RuHfGe (P-62m, #189) by r²SCAN -> absorption of a small sphere in water (400 to 700 nm) 10 μm²/μm³, absorption of a small sphere in water (700 to 1350 nm) 5.1 μm²/μm³